According to r²SCAN, YMgNi4 (space group F-43m) has a real dielectric function ε_1(633 nm) of -11 and an optical dielectric constant (imaginary part, 633 nm) of 16. According to r²SCAN, Ra2PtCmO6 (space group Fm-3m) has a real dielectric function ε_1(633 nm) of 4.1 and an optical dielectric constant (imaginary part, 633 nm) of 0.43. According to r²SCAN, Al1 In1 Mg2 (space group Pmmm) has a real dielectric function ε_1(633 nm) of -31 and an optical dielectric constant (imaginary part, 633 nm) of 33. At the r²SCAN level, Ag1 In1 Pt1 Rh1 (space group F-43m) shows a real dielectric function ε_1(633 nm) of -2.7 and an optical dielectric constant (imaginary part, 633 nm) of 18. According to r²SCAN, Cr1 Ir1 Ti2 (space group P4/mmm) has a real dielectric function ε_1(633 nm) of 7.9 and an optical dielectric constant (imaginary part, 633 nm) of 31. At the r²SCAN level, Ba1 In1 Mg1 (space group P4/nmm) shows a real dielectric function ε_1(633 nm) of 0.28 and an optical dielectric constant (imaginary part, 633 nm) of 17. According to r²SCAN, Pt2ZnAl (space group P4/mmm) has a real dielectric function ε_1(633 nm) of -4.9 and an optical dielectric constant (imaginary part, 633 nm) of 9.6. At the r²SCAN level, Mn4 Sc1 W1 (space group F-43m) shows a real dielectric function ε_1(633 nm) of 4.8 and an optical dielectric constant (imaginary part, 633 nm) of 26. At the r²SCAN level, Ca3 Ga4 La1 (space group P4/mmm) shows a real dielectric function ε_1(633 nm) of -7.1 and an optical dielectric constant (imaginary part, 633 nm) of 20. According to r²SCAN, Bi2 Nb1 Zr6 (space group P-62m) has a real dielectric function ε_1(633 nm) of -1.5 and an optical dielectric constant (imaginary part, 633 nm) of 24. According to r²SCAN, Al2 Ba1 In1 Mg1 (space group Imm2) has a real dielectric function ε_1(633 nm) of 1.7 and an optical dielectric constant (imaginary part, 633 nm) of 27. According to r²SCAN, Ge2 Li3 Pt2 (space group R-3m) has a real dielectric function ε_1(633 nm) of -6.5 and an optical dielectric constant (imaginary part, 633 nm) of 13. At the r²SCAN level, Ba2 Ga1 Sn2 (space group Amm2) shows a real dielectric function ε_1(633 nm) of -1.7 and an optical dielectric constant (imaginary part, 633 nm) of 9.8. At the r²SCAN level, RhIrPt (space group P4/nmm) shows a real dielectric function ε_1(633 nm) of -30 and an optical dielectric constant (imaginary part, 633 nm) of 30. According to r²SCAN, Ag2 Ca1 Y3 (space group Pmc2_1) has a real dielectric function ε_1(633 nm) of -3.6 and an optical dielectric constant (imaginary part, 633 nm) of 14. At the r²SCAN level, Ca3 Pb1 Pt3 Tl2 (space group Amm2) shows a real dielectric function ε_1(633 nm) of -6.9 and an optical dielectric constant (imaginary part, 633 nm) of 21.